Calculated properties

With r2SCAN meta-GGA, we obtain for TiCr5Ga2 (space group P-4m2) a volume of 14.4 Å³ per atom.
Calculations on C34H28CaN2O8P2 (space group C2) with r²SCAN+rVV10 yield an average QTAIM charge of Ca of 1.66 e, an average QTAIM charge of C of 0.10 e, an average QTAIM charge of P of 3.86 e, an average QTAIM charge of O of -1.48 e, an average QTAIM charge of N of -1.34 e and an average QTAIM charge of H of 0.07 e.
With r²SCAN shifted to the HSE06 gap, we obtain for BaF3 (space group P2_1/m) a calculated E_onset − E_g of 0.08 eV, a lowest photon energy with direct absorption coefficient α_dir ≥ 10 μm⁻¹ of 3.53 eV, a direct-transition absorption coefficient α(589 nm) of 0.00 per μm and an ideal solar cell efficiency η (thickness L = 0.5 μm, direct absorption) of 1.5 %.
Calculations on Ca6MgAg (space group I4/mmm) with r2SCAN meta-GGA yield an average QTAIM charge of Ca of 0.66 e, an average QTAIM charge of Mg of -1.91 e and an average QTAIM charge of Ag of -2.07 e.
With r²SCAN+rVV10, we obtain for K2ErBiTe4 (space group P2/m) an electric field gradient (EFG) V_zz at bismuth nuclei of 5.73 ×10²¹ V/m², an EFG asymmetry parameter η at the Bi site of 0.41, a Bi quadrupolar coupling magnitude of 58.5 MHz and a max. NQR freq. (Bi) of 9.62 MHz.
Calculations on SrSn(PO4)2 (space group P-3) with r2SCAN meta-GGA yield an oxygen 2p occupation number per atom of 5.1 and a DOS-weighted average of E − E_VBM over occupied O 2p states of -2.69 eV.
Calculations on BaMn3Fe3O11 (space group Cmcm) with r²SCAN+U yield a barium 5p occupation number per atom of 5.9, a DOS-weighted average of E − E_VBM over occupied Ba 5p states of -11.30 eV, a manganese 3d occupation number per atom of 4.8, a DOS-weighted average of E − E_VBM over occupied Mn 3d states of -4.68 eV, an iron 3d occupation number per atom of 5.7 and a DOS-weighted average of E − E_VBM over occupied Fe 3d states of -6.42 eV.
With r²SCAN shifted to the HSE06 gap, we obtain for Tl5NpO6 (space group C2/m) a calculated E_onset − E_g of 0.49 eV, a lowest photon energy with direct absorption coefficient α_dir ≥ 10 μm⁻¹ of 3.58 eV, a direct-transition absorption coefficient α(589 nm) of 0.0094 per μm and an ideal solar cell efficiency η (thickness L = 0.5 μm, direct absorption) of 8.2 %.
Calculations on Ba4MnTa3O12 (space group Im-3m) with r²SCAN+U yield a formation energy from the elements of -3.22 eV per atom.
Calculations on SrAgScSe2S (space group Cmcm) with r2SCAN meta-GGA yield an electric field gradient (EFG) V_zz at scandium nuclei of 1.62 ×10²¹ V/m², an EFG asymmetry parameter η at the Sc site of 0.10, a Sc quadrupolar coupling magnitude of 8.59 MHz, a max. NQR freq. (Sc) of 1.84 MHz, an electric field gradient (EFG) V_zz at selenium nuclei of 7.62 ×10²¹ V/m² and an EFG asymmetry parameter η at the Se site of 0.43.
With r2SCAN meta-GGA, we obtain for Cu2Al2TeSe3 (space group C2) an electron effective mass m_n* (density of states) of 0.17 m₀, an effective density of states for electrons at T = 300 K of 1.8e+18 cm⁻³, a splitting between the lowest and second-lowest conduction bands of 0.73 eV, an effective hole mass of 0.78 m₀, a valence band DOS mass of 0.89 m₀ and a 300 K effective density of valence-band states N_V of 2.1e+19 cm⁻³.
With r2SCAN meta-GGA, we obtain for Mn5Rh (space group Cmmm) a net magnetization of 0.55 μB/atom.
With r2SCAN meta-GGA, we obtain for CsV3O6(TeO3)2 (space group P63) a V quadrupolar coupling magnitude of 6.96 MHz and a max. NQR freq. (V) of 1.44 MHz.
With r2SCAN meta-GGA, we obtain for Ti4NbN4 (space group I4/m) a rigidity modulus of 154 GPa, a modulus of elasticity in tension of 388 GPa, a ν of 0.26, a density of 5.89 g cm⁻³, a bulk modulus of elasticity of 264 GPa and a universal elastic anisotropy index of 0.12.
Calculations on Rb2Ni2USe4 (space group P-1) with HSE06 hybrid DFT yield a calculated direct band gap of 1.66 eV.
With r2SCAN meta-GGA, we obtain for Zr3CoAl2C (space group Fd-3m) a volume of 15.8 Å³ per atom.
With r²SCAN+rVV10, we obtain for AgSn2TeSe3 (space group R-3m) (remark: metallic, and in good metals electrons carry most of the heat) a bulk modulus divided by modulus of rigidity of 6.30, a longitudinal wave speed c_L of 3.20 km s⁻¹, a transverse wave speed c_T of 1.16 km s⁻¹, an average sound velocity of 1.32 km s⁻¹, a Debye temperature of 130 K and a minimum lattice thermal conductivity of 0.34 W/m-K.
With r²SCAN+rVV10, we obtain for Ca4Se3S (space group P4/mmm) an energy above the ground-state hull of 9 meV per atom, a cohesion energy of 4.87 eV per atom and a density of 3.56 g cm⁻³.
With r²SCAN+U shifted to the HSE06 gap, we obtain for CrSnF5 (space group Immm) a lowest photon energy with direct absorption coefficient α_dir ≥ 1 μm⁻¹ of 3.85 eV, a calculated E_onset − E_g of 0.10 eV, a lowest photon energy with direct absorption coefficient α_dir ≥ 10 μm⁻¹ of 4.45 eV, a direct-transition absorption coefficient α(589 nm) of 0.00 per μm and an ideal solar cell efficiency η (thickness L = 0.5 μm, direct absorption) of 0.1 %.
With r²SCAN+U, we obtain for CuCoO2 delafossite a hole effective mass in the ab plane of 2.6 m₀ and a hole eff. mass (c direction) of 33 m₀.
With r²SCAN+rVV10, we obtain for BaP (space group P-62m) an average QTAIM charge of Ba of 1.30 e and an average QTAIM charge of P of -1.30 e.
With r2SCAN meta-GGA, we obtain for Mg3Rh2Ag2 (space group Cmmm) a NN Mg–Rh separation of 2.63 Å and a NN Ag–Ag separation of 2.78 Å.
With r²SCAN+rVV10, we obtain for C14H16N4O3 (space group P-1) a conduction-band effective mass at 2° from the a axis of 3.0 m₀ and an electron effective mass along a direction 17° from the reciprocal axis c* of 5.9 m₀.
Calculations on PdAg3 (space group Pm-3m) with r2SCAN meta-GGA yield a C11 of 145 GPa, a C12 of 109 GPa and a C44 of 50.4 GPa.